{"formula": "4H-SiC", "case": "carbon vacancy defect complexed with oxygen on the carbon site, 4H polytype, charge -1, spin 1/2, on the hexagonal site of C and the quasi-cubic site of C, about Cs symmetry, nucleus: Si with 2 C at 2.19 to 2.20 Å and 3 Si at 2.30 to 2.42 Å, with the most spin", "xc": "HSE06 hybrid DFT", "remark": "the isotropic part lacks core polarization", "principal ²⁹Si hyperfine value (smallest in size) [MHz]": -756, "principal ²⁹Si hyperfine value (middle in size) [MHz]": -763, "principal ²⁹Si hyperfine value (largest in size) [MHz]": -782}
{"formula": "diamond cubic Si", "case": "interstitial carbon complexed with substitutional gold, charge -2, spin 1/2, about Cs symmetry, nucleus: Si with 1 C at 1.82 Å, 3 Si at 2.34 to 2.49 Å and 1 Au at 2.52 Å, 1.82 Å from the atom with the most spin", "xc": "HSE06 hybrid DFT", "remark": "the isotropic part lacks core polarization", "principal ²⁹Si hyperfine value (smallest in size) [MHz]": 27.9, "principal ²⁹Si hyperfine value (middle in size) [MHz]": 29.8, "principal ²⁹Si hyperfine value (largest in size) [MHz]": 30.9}